First-principles data

At the ωB97X-D3(BJ) level, the transition state of the gas-phase protolysis PtCl2(CO)2 + CH3C(O)OH → Pt(CH3C(O)O)Cl(CO)2 + HCl (singlet path, step 2 of 2) shows a Pt–Cl separation for the bond that undergoes scission in the reaction of 3.10 Å, a Mayer bond order (MBO) of the Pt–Cl bond cleaved during the reaction of 0.20, a H–O separation for the bond that undergoes scission in the reaction of 1.24 Å, a Mayer bond order (MBO) of the H–O bond cleaved during the reaction of 0.41, a Pt-O internuclear distance for the bond formed in going from reactants to products of 2.02 Å and a Pt-O MBO (bond formed on reaction) of 0.53.